First-principles data

We ran PET-OMAD-S (machine-learned potential) on Ni3PtSi4 [R3, #146] and found that its volume per atom is 12.0 A^3/atom.